Within r²SCAN, dizirconium carbide (Zr<sub>2</sub>C) [Pnma, orthorhombic] is found to have a V<sub>zz</sub>(C) of 0.50 ×10²¹ V/m² and an asymmetry parameter of the electric field gradient at C of 0.08.